DFT results

Compound & Method & Valence band step from the substrate to the film [eV] & Conduction band step from the substrate to the film [eV] \\
\hline
Pm-3m BaSnO3(100) on F-43m ZnSe(100), fit 2 & r2SCAN+rVV10 with HSE06 band edges & -1.86 & -1.61 \\
MgO(100)/LaCuOSe(100) junction & r2SCAN+rVV10 with HSE06 band edges & -2.22 & 1.85 \\
NaBr(100)/ZnSe(110) junction & r2SCAN+rVV10 with HSE06 band edges & -1.45 & 1.54 \\
SrHfO$_{3}$(001)/GaAs(110) junction & r2SCAN+rVV10 with HSE06 band edges & -3.65 & 0.786 \\
trigonal SiO$_{2}$(01$\bar{1}$1)/AlSb(110) junction & r2SCAN+rVV10 with HSE06 band edges & -3.87 & 2.44 \\
LiCl(100)/SrHCl(001) junction & r2SCAN+rVV10 with HSE06 band edges & -1.02 & 1.84 \\
ScAlN$_{2}$(010) [wurtzite (10-10)]/YOF(0001) junction & r2SCAN+rVV10 with HSE06 band edges & 3.03 & 0.579 \\
LiCl(100)/CaPtO$_{3}$(110) junction & r2SCAN+rVV10 with HSE06 band edges & -0.932 & 3.85 \\
P-3m1 CaI2(0001) on P42/mnm TiO2(100) & r2SCAN+rVV10 with HSE06 band edges & 1.56 & 2.46 \\
GaAs(110)/LaGaO$_{3}$(100) junction & r2SCAN+rVV10 with HSE06 band edges & 3.96 & -0.239 \\
R-3m Ba3Nb2O8(01-12) on P4/nmm LaCuOSe(102) & r2SCAN+rVV10 with HSE06 band edges & -3.42 & 0.151 \\
BAs(110)/ScTaO$_{4}$(010) junction & r2SCAN+rVV10 with HSE06 band edges & 4.43 & 0.391 \\